First-principles data

| Crystal | Symmetry | System | Functional | Remark | Result |
|---|---|---|---|---|---|
| As3 In4 N1 | P-4m2 | neutral indium monovacancy (next to 2 N), periodic cell with 32 atoms | r2SCAN | doubtful: the moment doesn't fit the electron count, so bands are partly filled on this k-mesh | net spin magnetic moment per cell 1.74 μ_B; largest on-site spin moment 0.788 μ_B |
| YGaAl6N8 | P-42m | Ba substituting for Y, 1 in 4 | LDA | - | net spin magnetic moment per cell 1.001 μ_B; largest on-site spin moment 0.119 μ_B |
| As1 Fe3 | Pm-3n | arsenic-site aluminum, on 1 of 8 sublattice sites | r2SCAN | doubtful | net spin magnetic moment per cell 63.87 μ_B |
| O3 P1 Y3 | P-1 | neutral phosphorus monovacancy, periodic cell with 28 atoms | DSH | doubtful | net spin magnetic moment per cell 0.500 μ_B; largest on-site spin moment 0.027 μ_B |